Simulation summary

RuCuAg (space group I4mm), +1% biaxial strain in the (110) plane | GGA-PBE | density of states within about 0.2 eV of the Fermi level: 0.885 states/eV per atom | mean Fermi velocity: 3.955 10⁵ m/s